PET-OMAD-S (machine-learned potential) predicts that Ag2CdGeTe4 (I-42m) has a formation energy from the elements of -0.10 eV/atom.
AM05 gives monoclinic ordered Hf₀.₂₅Ti₀.₇₅O₂ (No. 12) (remark: doubtful: it includes the strain energy of another functional's geometry) a formation energy from the elements of -3.31 eV/atom.